First-principles data

When the Cl_i-Bi_Si associate in c-Si (charge state 0) is calculated with DFT-r2SCAN (remark: such values missed their lab check; one k-point can split like atoms by about 0.3 eV; the frozen core may make Si's shifts 10 to 20% too large), the Si 2p EB(defective) − EB(pristine) in the initial-state picture for an atom 2.6 Å from the defect centre is -0.14 eV, the Si 2p core-electron binding energy shift ΔCEBE referenced to defect-free bulk (initial-state model, mean of 2 atoms at a distance of 2.8 Å from the defect centre) is -0.10 eV, the Si 2p EB(defective) − EB(pristine) in the initial-state picture for an atom 3.2 Å from the defect centre is 0.41 eV, the Si 2p EB(defective) − EB(pristine) in the initial-state picture for an atom 3.9 Å from the defect centre is 0.00 eV, the Si 2p core-electron binding energy shift ΔCEBE referenced to defect-free bulk (initial-state model, mean of 2 atoms at a distance of 4.0 Å from the defect centre) is 0.06 eV and the Si 2p core-electron binding energy shift ΔCEBE referenced to defect-free bulk (initial-state model, mean of 2 atoms at a distance of 4.1 Å from the defect centre) is 0.00 eV.